clean Ir(111) surface, surface Ir atom (bonded to 9 Ir, and to N of the adsorbate; 0.2 Å above the adsorbate-free surface's top heavy atom; one of 3 alike) beside intact adsorbed HfCp(NMe2)3, adsorbed at an areal density of 0.98/nm²
functional: PBEsol ΔSCF on r²SCAN+rVV10 geometries
remark: its lab check passed, but had no case like this
core-level Ir 4f7/2 binding energy (from the Fermi level, calibrated to one measured line): 60.63 eV
core-level Ir 4f7/2 binding-energy shift (relative to the substrate's own line): -0.18 eV